Calculated properties

monoclinic calcium metaniobate (C2/m) was studied in r2SCAN+rVV10, where its mass density equals 4.36 g/cm3, its decomposition energy ΔE_d (compound minus competing phases) equals 28 meV atom⁻¹ and its energy of cohesion equals 6.79 eV per atom. Experiment gives CaNb2O6 (orthorhombic, Pbcn) a density of 4.78 g/cm³ (single crystal, X-ray density, X-ray diffraction).
trirutile-type magnesium tantalate was studied in DFT-r2SCAN, where its mass density equals 7.81 g/cm3, its decomposition energy ΔE_d (compound minus competing phases) equals 6 meV atom⁻¹ and its energy of cohesion equals 6.99 eV per atom.
Within DFT-r2SCAN, tetragonal CaPdGe3 (I4mm) is found to have a mass density of 6.11 g/cm3, a decomposition energy ΔE_d (compound minus competing phases) of 44 meV atom⁻¹, an energy of cohesion of 4.06 eV per atom and a N(E_F) of 0.33 per eV per atom.
Within r2SCAN+D4, tetragonal titanyl sulfate (P4/n) is found to have a mass density of 3.41 g/cm3 and a decomposition energy ΔE_d (compound minus competing phases) of 34 meV atom⁻¹. In the lab, TiO(SO4) (orthorhombic, Pmn21) shows a density of 2.96 g/cm³.
hexagonal UFe3B2 (P6/mmm) was studied in DFT-r2SCAN, where its mass density equals 10.87 g/cm3, its decomposition energy ΔE_d (compound minus competing phases) equals 60 meV atom⁻¹, its energy of cohesion equals 5.55 eV per atom and its N(E_F) equals 0.63 per eV per atom.
hexagonal MgZnMo3O8 (P63mc) was studied in DFT-r2SCAN, where its mass density equals 5.91 g/cm3 and its energy of cohesion equals 5.53 eV per atom.
Within DFT-r2SCAN, monoclinic Cu2Zr2Te5 (C2/m) (treated as non-magnetic) is found to have a mass density of 6.16 g/cm3, an energy of cohesion of 4.09 eV per atom and a N(E_F) of 0.101 per eV per atom.
Within r2SCAN+rVV10, Hg3Ta2O2F8 (P1) is found to have a mass density of 7.82 g/cm3 and an energy of cohesion of 4.76 eV per atom.
rhombohedral Li3InTe2I2 (R-3m) was studied in r2SCAN+rVV10, where its mass density equals 5.01 g/cm3 and its energy of cohesion equals 2.94 eV per atom.
Within DFT-r2SCAN, hexagonal NaBa2Mg2Sb2As (P63/mmc) is found to have a mass density of 4.33 g/cm3, a decomposition energy ΔE_d (compound minus competing phases) of 84 meV atom⁻¹ and an energy of cohesion of 3.05 eV per atom.
orthorhombic Cu5AuI6 (C222) was studied in optB86b-vdW, where its mass density equals 6.51 g/cm3.
CaCu5-type YFe5 was studied in DFT-r2SCAN, where its mass density equals 6.80 g/cm3, its energy of cohesion equals 4.57 eV per atom and its N(E_F) equals 0.806 per eV per atom.
LiSrInN2 (P2/m) was studied in DFT-r2SCAN, where its mass density equals 5.37 g/cm3, its decomposition energy ΔE_d (compound minus competing phases) equals 55 meV atom⁻¹ and its energy of cohesion equals 3.58 eV per atom.
cubic RbSbO3 (Pm-3m) was studied in DFT-HSE06, where its mass density equals 6.58 g/cm3.
Within r2SCAN+rVV10, Rb2LiSbCl6 (Fm-3m) is found to have a mass density of 3.13 g/cm3 and an energy of cohesion of 3.20 eV per atom.
Within DFT-r2SCAN, monoclinic Ra2AcTaO6 (C2/m) is found to have a mass density of 9.14 g/cm3, a decomposition energy ΔE_d (compound minus competing phases) of -17 meV atom⁻¹ and an energy of cohesion of 6.42 eV per atom.
Within DFT-PBEsol, Ti3Se4S2 (P-3m1) is found to have a mass density of 4.86 g/cm3 and a N(E_F) of 0.30 per eV per atom.
Within DFT-r2SCAN, orthorhombic TlAgTe (Pnma) is found to have a mass density of 8.54 g/cm3, a decomposition energy ΔE_d (compound minus competing phases) of -11 meV atom⁻¹ and an energy of cohesion of 2.67 eV per atom.
Within r2SCAN+rVV10, YBr3 (P63/m) is found to have a mass density of 4.52 g/cm3, a decomposition energy ΔE_d (compound minus competing phases) of 33 meV atom⁻¹ and an energy of cohesion of 4.30 eV per atom. Experimentally, YBr3 (FeCl3 type, R-3) has a density of 3.95 g/cm³. Experimentally, YBr3 (R-3) has a cohesive energy of 4.12 eV per atom (heats of formation).
RaSrBi (I4/mmm) was studied in r2SCAN+rVV10, where its mass density equals 6.56 g/cm3, its energy of cohesion equals 3.00 eV per atom and its N(E_F) equals 0.265 per eV per atom.
Within DFT-r2SCAN, tetragonal Cu3Cl4 (I-42m) is found to have a mass density of 3.74 g/cm3, a decomposition energy ΔE_d (compound minus competing phases) of -39 meV atom⁻¹, an energy of cohesion of 3.10 eV per atom and a N(E_F) of 0.82 per eV per atom.
Within DFT-r2SCAN, HfNb4SnC4 (R3m) is found to have a mass density of 8.94 g/cm3, a decomposition energy ΔE_d (compound minus competing phases) of 8 meV atom⁻¹, an energy of cohesion of 7.28 eV per atom and a N(E_F) of 0.32 per eV per atom.
triclinic silver dimolybdate was studied in DFT-r2SCAN, where its mass density equals 5.90 g/cm3, its decomposition energy ΔE_d (compound minus competing phases) equals 0 meV atom⁻¹ and its energy of cohesion equals 4.95 eV per atom.
monoclinic KSbH2 (C2) was studied in r2SCAN+rVV10, where its mass density equals 2.83 g/cm3, its decomposition energy ΔE_d (compound minus competing phases) equals 119 meV atom⁻¹ and its energy of cohesion equals 2.26 eV per atom.
Within DFT-PBE, LaAg4In (F-43m) is found to have a mass density of 8.73 g/cm3, a decomposition energy ΔE_d (compound minus competing phases) of -25 meV atom⁻¹ and an energy of cohesion of 3.05 eV per atom.
Within r2SCAN+rVV10, rhombohedral Li3B2 (R-3m) is found to have a mass density of 1.06 g/cm3, a decomposition energy ΔE_d (compound minus competing phases) of 62 meV atom⁻¹, an energy of cohesion of 3.62 eV per atom and a N(E_F) of 0.23 per eV per atom.
Li3YBi2Se2S4 (P-3m1) was studied in DFT-r2SCAN, where its mass density equals 5.11 g/cm3, its decomposition energy ΔE_d (compound minus competing phases) equals 12 meV atom⁻¹ and its energy of cohesion equals 3.78 eV per atom.
orthorhombic antimony selenobromide (Pnma) was studied in r2SCAN+D4, where its mass density equals 5.29 g/cm3 and its decomposition energy ΔE_d (compound minus competing phases) equals -34 meV atom⁻¹. Experimentally, it has a density of 5.57 g/cm³ (298 K, X-ray).
Within r2SCAN+rVV10, hexagonal NaIrS2 (P63/mmc) is found to have a mass density of 6.44 g/cm3, a decomposition energy ΔE_d (compound minus competing phases) of 26 meV atom⁻¹ and an energy of cohesion of 4.55 eV per atom.
Within optB86b-vdW, tetragonal Ba4Sb4I3 (I4/mmm) is found to have a mass density of 5.68 g/cm3, a decomposition energy ΔE_d (compound minus competing phases) of 57 meV atom⁻¹ and a N(E_F) of 0.33 per eV per atom.
Within DFT-r2SCAN, monoclinic barium magnesium disilicate (C2/c) is found to have a mass density of 4.33 g/cm3, a decomposition energy ΔE_d (compound minus competing phases) of -18 meV atom⁻¹ and an energy of cohesion of 6.14 eV per atom. As measured, Ba2MgSi2O7 (phase not stated) has a density of 4.26 g/cm³ (Eu-doped).
Within DFT-r2SCAN, orthorhombic Cs2Ni3Se4 (Fmmm) is found to have a mass density of 5.14 g/cm3, a decomposition energy ΔE_d (compound minus competing phases) of -61 meV atom⁻¹ and an energy of cohesion of 3.61 eV per atom.